Simulation summary

Sr5Ge3 [I4/mcm] | HSE06 | near-Fermi-level density of states (DOS, window half-width ≈ 0.4 eV): 0.344 states/eV per atom
AuAgPd10 [P4/mmm] | r2SCAN | cell volume per atom: 15.3 Å3/atom
Ni5MgP2 [Immm], (010) facet, thickness t = 12.7 Å | BEEF-vdW | near-Fermi-level density of states (DOS, window half-width ≈ 0.2 eV): 0.614 states/eV per atom
AuSrP [P213], (110) facet, thickness t = 9.3 Å | HSE06 | calculated minimum vertical band gap: 1.232 eV
Ge2Si5C [Cm], boron-for-silicon substitution (site 4 of 5), substituted fraction x = 1/30 | HSE06 | near-Fermi-level density of states (DOS, window half-width ≈ 0.4 eV): 0.082 states/eV per atom
AgPtO2 [C2/m] | HSE06 | calculated minimum vertical band gap: 1.877 eV
ordered Ga0.6Al0.4P0.8Sb0.2 [R3m], (11-20) facet, thickness t = 3.9 Å | r2SCAN | surface energy γ: 0.61 J m-2
Pd4Cu2TiY [Pmm2] | HSE12s | calculated band gap: 0.00 eV